DFT results

| compound | system | theory | remark | shortest Si-Co interatomic distance around the antisite [Å] | d_min(Si-Si) from the antisite atom [Å] | shortest Si-Ta interatomic distance around the antisite [Å] | Bader partial charge of the Si antisite defect atom [e] | Voronoi cell volume of the Si antisite atom [Å³] |
|---|---|---|---|---|---|---|---|---|
| Si substituting for Co at the coincidence interface of B20 CoSi(001) with bcc Ta(110) | most stable site, one antisite atom per 1.15 nm², matched at 6:15 surface cells, rotated by 1°, Ta strained by 2.7% and -3.2% | r²SCAN | an idealized interface, with no sites tried inside the Ta; the host has moments that may be an artifact; the interface was relaxed in a higher electronic state | 2.27 | 2.38 | 2.51 | -0.13 | 13.0 |